Calculated properties

At the r²SCAN with half a core hole level, an O atom (neighbours In at 2.04 Å (which has 6 O), In at 2.09 Å (6 O), In at 2.18 Å (5 O)) in amorphous ternary oxide containing indium and gallium in a mole ratio of 2 to 1 (quench 6, defect-free, rearranged to lower energy, 1 eV broadening, energies calibrated to expt. ZnO peak) (remark: not checked against measurements; a learned potential made the glass) shows a maximum cross-section σ_max of the 1st of 2 O K-edge absorption peaks of 1.32 Mb and an O K-edge XAS peak cross-section (peak 2 of 2) of 0.87 Mb. According to transition-state theory on r²SCAN+rVV10, the etch step (*Ge)2(*GeH)Si(OH) + HF(g) → (*Ge)2SiF(OH) + *GeH2 (HF breaking the Si-Ge dimer bond) on Si0.5Ge0.5(100) with each Si–Ge dimer capped by OH at Si and H at Ge, alternating sides along the row (attack on the 2.46 Å bond of the Si with pre-reaction bonds to O (1.66 Å) and Ge (2.39, 2.39, 2.46 Å), in a cell of 1.22 nm²) (remark: this method missed its lab check on barriers; one random arrangement of the alloy) has a decadic logarithm of the barrier-crossing frequency per vacant site in s⁻¹ from the gas at 1 Torr and 25 °C of -12.6, a decadic logarithm of the barrier-crossing frequency per vacant site in s⁻¹ from the gas at 1 Torr and 250 °C of -5.9, a decadic logarithm of the barrier-crossing frequency per vacant site in s⁻¹ from the gas at 1 Torr and 600 °C of -2.3, a log10(k/s⁻¹) for barrier crossing from the adsorbed state at 25 °C of -12.4, a log10(k/s⁻¹) for barrier crossing from the adsorbed state at 250 °C of -1.3 and a log10(k/s⁻¹) for barrier crossing from the adsorbed state at 600 °C of 4.6. According to optB88-vdW//rev-vdW-DF2, Mo(c-CCHCHCHCH)(CO)2(NO)* → Mo(CO)2(NO)* + c-CCHCHCHCH* on Mo(110) (remark: the same calculation in rev-vdW-DF2 missed its lab check; a ligand is bound by another atom than usual; an adsorbate's ring lies on the surface, and has nearly left its metal; the barrier may be far too high, as the path may not begin at the reactant's lowest pose) has an activation energy from the adsorbed reactant of 1.25 eV. According to r²SCAN with a full core hole, an O atom (of a hydroxyl; neighbours Ga at 1.99 Å (which has 5 O), Zn at 2.25 Å (4 O), In at 2.28 Å (6 O); H at 1.003 Å; 1.0 Å from the defect) at interstitial H (charge +1; as a hydroxyl; nearest metals Zn at 2.3 Å, In at 2.4 Å, Ga at 2.6 Å, In at 2.6 Å and Ga at 2.8 Å) in amorphous In-Ga-Zn-O (In:Ga:Zn = 1:2:1) (broadening of 1 eV, energy axis shifted so the ZnO peak matches experiment) (remark: not checked against measurements; a learned potential made the glass) has a maximum cross-section σ_max of the 1st of 3 O K-edge absorption peaks of 1.13 Mb, an O K-edge XAS peak cross-section (peak 2 of 3) of 1.38 Mb and an O K-edge XANES intensity at the top of peak 3 of 3 (as a cross section) of 0.46 Mb. According to rev-vdW-DF2, an ordered monolayer of the alcohol C10H5F17O (R-OH → RO* + H*, R = 1H,1H,2H,2H-perfluorodecyl, H* on a surface anion) on bare rutile SnO2(110) (2.33 molecules/nm², 1 per cell) (remark: not checked against measurements; sensitive to the slab's thickness) has an average reaction energy per adsorbate (uncoated surface and gas as reference, negative = favourable) of -2.40 eV and an area-normalized reaction energy with respect to the uncoated substrate and the vapor (negative values favorable) of -5.6 eV/nm². At the RPBE//rev-vdW-DF2 level, the reaction Rh(hfac)(CO)2* → Rh(CF3C(O)CC(CF3)O)(CO)2* + H* on Rh(100) (hfac: hexafluoroacetylacetonate) shows an activation energy from the adsorbed reactant of 1.21 eV and an E_a,app (from the gas-phase reactant) of -0.15 eV. At the DD-PBE0 level, Si self-diffusion along the Σ5 (210)[001] symmetric tilt grain boundary in diamond-cubic Si (in the 0 charge state) (remark: not checked against measurements) shows an activation energy Q for diffusion parallel to [001], incl. any defect formation of 3.29 eV and an activation energy Q for diffusion parallel to [1-20], incl. any defect formation of 3.30 eV. At the CCSD(T)//ωB97X-D3(BJ) level, the gas-phase DEA reaction AuCl(PF3) + e⁻ → Au(PF3)⁻ + Cl (remark: not checked against measurements) shows a thermodynamic threshold (T = 0 K) of 2.33 eV. According to optB88-vdW//rev-vdW-DF2, CH3CH2I* → CH3CHI* + H* on Ru(0001) already carrying 9.8 × 10¹⁴ CO/cm² (slab area 1.02 × 10⁻¹⁴ cm² per cell) (remark: the same calculation in rev-vdW-DF2 missed its lab check on clean surfaces' barriers; further bonds break past the saddle) has an activation energy from the adsorbed reactant of 1.32 eV. At the r²SCAN+rVV10 level, the reaction La-O + NH3 → La-NH2 + H-O of one molecule with one La-O bond in glassy La2O3 (mean value for 3 representative bonds) (remark: this method missed its lab check on reaction energies; a learned potential made the glass; the search is unsure in glasses with a metal; at some sites the attacked bond doesn't fully break; at some sites it includes a lasting rearrangement of the glass) shows a reaction energy relative to the gas-phase molecule and the pristine glass (negative = exothermic) of 0.20 eV. According to rev-vdW-DF2 on r²SCAN+rVV10 geometries, the reaction Hf-N + HCl → Hf-Cl + H-N of one molecule with one Hf-N bond in glassy Hf2Si2O5N2 (minimum over the sampled bonds of this type) (remark: barely checked against measurements; a learned potential made the glass; probably about 0.2 eV too low, to judge by coupled cluster on molecules; the search is unsure in glasses with a metal; the molecule may have easier ways to react; the attacked bond doesn't fully break) has a transition state energy E_TS (referenced to the free gas and pristine glass) of 0.83 eV. At the HSE06 (relaxed in HSE06) + transition-state theory with r²SCAN prefactors level, amorphous indium gallium zinc oxide (In:Ga:Zn = 2:3:1 in atomic ratio) with interstitial hydrogen (number of atoms: 174, sample index: 6) (remark: a learned potential made the glass; the activation energy is too high, to judge by measurements) shows a base-10 logarithm of the defect diffusivity in cm²/s at 100 °C in the +1 charge state of -20.4, a base-10 logarithm of the defect diffusivity in cm²/s at 200 °C in the +1 charge state of -16.4, a base-10 logarithm of the defect diffusivity in cm²/s at 300 °C in the +1 charge state of -13.9 and a base-10 logarithm of the defect diffusivity in cm²/s at 400 °C in the +1 charge state of -12.1. At the HSE06 level, the Ga-O pair (Ga_Al–O_i) in alpha-aluminum oxide (R-3c, No. 167) (charge +1, spin 1/2, about C1 symmetry, nucleus: O with 4 Al at 1.85 to 2.05 Å, 2.26 Å from the atom with the most spin) shows a net p-electron spin within the atom's projector augmented-wave sphere of 0.099 electrons. According to PBE0-D3(BJ)/SMD//B3LYP-D4, Si–N bond rupture upon H3PO4 attack on the silicon nitride model compound Si(OH)3-NHSi(OH)3 in aqueous media (3 additional explicit H₂O, etchant at 1 mol L⁻¹, associative reaction path) (remark: this method missed its lab check) has a free energy of intermediate 1 (adduct) at 25 °C with respect to the separated reactants of 9.5 kJ/mol, a Gibbs energy ΔG of the 2nd intermediate (addition complex) relative to the infinitely separated reactants at 25 °C of 11.8 kJ/mol and a ΔG(TS3, Si–N cleavage + H transfer) vs. separated reactants at 25 °C of 21.8 kJ/mol. According to HSE06, interstitial H near the interface of SiO2 on Si0.75Ge0.25(110) strained to Si (0.4 Å into the amorphous SiO2 from interface 1, bonded to 1 Si at charge +1, bonded to 1 Si at charge -1) (remark: one site in one model; a metastable level; its rebonding leaves an atom further out short of a bond; this method missed its lab check) has a thermodynamic charge transition level ε(0/-1) referenced to the Si0.75Ge0.25 valence band maximum of 0.00 eV, an E_C − E_t (0/-1, Si0.75Ge0.25) of 0.90 eV, an E_t − E_v (0/-1), a-SiO2 of 3.81 eV and an E_C − E_t (0/-1, a-SiO2) of 3.66 eV. According to RPBE on rescaled r²SCAN geometries, I trapped at a vacancy of Ti in TiSi2 (Fddd) (I next to 4 Ti and 10 Si, one Si atom moved from its own site to a site of Ti, including the vacancy's formation, I taken from HI with release of H2, removed Ti referred to the pure element) (remark: not checked against measurements) has a dissolution energy neglecting zero-point vibrations of 6.45 eV and a solution energy including r2SCAN zero-point energy of 6.48 eV. According to r2SCAN, V on In's site in zinc-blende InAs (F-43m) (neutral, 2 unpaired electrons) has a V displacement from the ideal lattice site of 0.00 Å. According to ωB97X-D3(BJ), the reactant complex of the gas-phase ligand exchange TaI5 + Al(N(CH3)2)3 → Ta(N(CH3)2)I4 + Al(N(CH3)2)2I (2S+1 = 1) has a distance between the Al and I atoms that become bonded in the reaction of 3.22 Å and a Mayer bond order for the aluminum–iodine bond established in the course of the reaction of 0.16. According to r²SCAN+rVV10, one triplet O2 molecule in amorphous TiO2 (at one cell's lowest site, centred 2.29 Å from the nearest atom of the undisturbed glass, closest contact O to O 2.48 Å, at rest) (remark: a learned potential made the glass; bonds of the glass change; the search can miss sites where the gas takes an electron or reacts) has an atoms-in-molecules (AIM) net molecular charge of -0.12 e, a proportion of the isolated molecule's spin that remains localised on it of 0.93, a molecular bond length of 1.224 Å, a Δr_max of the host atoms of 0.44 Å, a glass strain energy of 0.42 eV and a strain energy still stored in the matrix after removal of the gas species of 0.07 eV. According to HSE06 on r²SCAN geometries, a Ga atom (bonded to 5 O; 3.98 Å from the defect) at an O vacancy (charge +2; the missing O was bonded to 3 In; nearest metals In at 2.7 Å, In at 2.7 Å, Ga at 2.8 Å, In at 2.9 Å and In at 3.2 Å) in amorphous In-Ga oxide (In:Ga = 1:1) (remark: such values missed their lab check; a learned potential made the glass) has a quadrupole interaction constant C_Q of the ⁷¹Ga nucleus of -18.7 MHz. At the r²SCAN on r²SCAN+rVV10 geometries level, an O atom (bonded to Mo, and to Y of the surface) of intact adsorbed MoO2Cl2 on bare (111) surface of cubic bixbyite Y2O3 (surface coverage 0.52 nm⁻²) (remark: partly dissociated, with a bond stretched by over 18%; at best metastable, as a reacted form is lower) shows an atoms-in-molecules (AIM) charge on O in the ground state of -0.95 e. According to HSE06 ΔSCF on r²SCAN geometries, the Be-C pair (Be_B–C_N) in c-boron nitride (charge 0, atom: Be with 3 N at 1.59 Å and 1 C at 2.04 Å, part of the defect) (remark: such values missed their lab check, which had only other elements; less sure, as charge may have moved towards the hole) has a Be 1s binding energy minus that of beryllium substituting for boron in charge state -1 of 1.76 eV. According to r²SCAN+rVV10 on rev-vdW-DF2 geometries, one Zr atom on free-standing monolayer 1H-TaS2 with O in place of one S of the upper face (remark: not checked against measurements; noisy, as this method makes the sheet falsely magnetic) has an out-of-plane diffusion barrier across the sheet from the top side, from the landing site of 3.61 eV and a penetration barrier from below, relative to the landing site of 3.09 eV. According to optB88-vdW//rev-vdW-DF2, SiH2I adsorbed on the CH3-precovered Si-terminated TaSi2(10-12) surface (7.9 CH3/nm²) (slab area 1.53 × 10⁻¹⁴ cm² per cell) (remark: the same calculation in rev-vdW-DF2 missed its lab check on clean surfaces; the surface itself rearranges; the layer rearranges into a higher form than its reference, and a lower one may exist; an adsorbed state may be short-lived; the layer has a lower arrangement that the search missed) has a formation energy w.r.t. SiH4(g) + HI(g) + H2(g) of -0.94 eV and a change in adsorption energy relative to the clean surface (positive = weaker binding) of 0.80 eV. According to r2SCAN, an O atom (bonded to 4 In; 3.29 Å from the defect) at an O vacancy with one H 2.0 Å away (charge -1; as H on metal; the missing O was bonded to 3 In and 1 Zn; the metals nearest to the vacant site are Zn at 1.5 Å, In at 2.0 Å, In at 2.3 Å, In at 2.8 Å and In at 3.0 Å) in amorphous In-Zn oxide (In:Zn = 1:1) (remark: such values missed their lab check; a learned potential made the glass; it may ionize in a larger cell; metals trap two of the electrons, and in HSE06 such forms are almost never as stable as charge +1) has a ¹⁷O quadrupole coupling C_Q (eQV_zz/h) of -3.52 MHz and an electric field gradient asymmetry parameter of 0.59. At the RPBE on r²SCAN geometries level, a PKA on the As sublattice of InGaAs2 (zinc blende with CuAu ordering, recoil atom bonded to 2 Ga and 2 In, 144-atom cell, T = 0 K, recoil along [-1 0.89 0.53], 12° away from the closest nearest-neighbour bond direction, passing 0.5 Å from the Ga atom 2.4 Å ahead, one MD trajectory, recoil energy 10.9 eV) (remark: not checked against measurements) shows an excess potential energy ΔE_pot over the pristine lattice at the trajectory's highest-energy snapshot of 7.30 eV. According to B3LYP-D4/C-PCM, the first intermediate in the aqueous cleavage of the Si-O bond of Si(NH2)2(OH)-OSiH3 (a cluster model of silicon oxynitride) by two HF (3 further explicit waters, etchant at 1 mol/L, its parts already together, associative path; at this point: adduct) has a Si(central)–O(leaving) bond length of 1.668 Å, a length of the new Si-F bond of 1.718 Å and a new bond–leaving group bond angle of 93 °. At the DD-PBE0 on HSE06 geometries level, La on Zr's site next to interstitial H in ZrSiO4 (I41/amd) (charge +2, spin 1, about C1 symmetry) (remark: the defect's images may have set the spin's place) shows a net unpaired spin on all hydrogen atoms combined of 0.00 electrons, a net unpaired spin on all lanthanum atoms combined of 0.01 electrons, a net unpaired spin on all oxygen atoms combined of 2.06 electrons, a net unpaired spin on all silicon atoms combined of -0.03 electrons and a net unpaired spin on all zirconium atoms combined of -0.04 electrons. According to r²SCAN ΔSCF, the Ca-Si pair (Ca_Hf–Si_Hf) in monoclinic hafnia (P2_1/c, No. 14) (charge -2, atom: O with 1 Si at 1.62 Å, 1 Hf at 2.01 Å and 1 Ca at 2.30 Å, 1.6 Å from the defect) (remark: such values missed their lab check) has an O 1s core-level shift relative to the same site in the perfect crystal of 0.20 eV, a ΔE_B(O 1s) relative to the perfect-crystal O site average of -0.04 eV, an initial-state contribution to the O 1s core-level shift relative to the same site in the perfect crystal of -0.36 eV and a final-state term of the O 1s CLS (referenced to the equivalent site in the defect-free bulk) of 0.56 eV. At the ωB97X-D3(BJ) level, the transition state of the gas-phase protolysis Ru(CH2CHCH2)2(cod) + CH3OH → Ru(CH2CHCH2)(CH3O)(cod) + CH3CHCH2 (singlet path; cod: 1,5-cyclooctadiene) shows a bond-breaking Ru···C distance of 2.45 Å, a Ru-C Mayer bond order (breaking bond) of 0.64, a bond-breaking H···O distance of 1.29 Å, a H-O Mayer bond order (breaking bond) of 0.32, a bond-forming Ru···O distance of 2.11 Å and a MBO(Ru···O) for the bond being formed of 0.40. According to HSE06, the O-H pair (O_N–H_i) in wurtzite aluminum nitride (total magnetization (μB): 0 for q = +2, 1 for q = +1, metastable minimum for q = +2) (remark: one charge is never the lowest (negative U); the pair isn't bound at some charges; one vibration describes it poorly; from an extrapolated curve; such values missed their lab check) has a Huang–Rhys factor in charge state +1, starting from the geometry of charge state +2 of 37. At the PBE0-D3(BJ) level, gaseous Ni(iPr-dad)2 (iPr-dad: 1,4-diisopropyl-1,4-diazabutadiene) shows an energy of the quintet relative to the broken-symmetry singlet of 47.3 kJ/mol.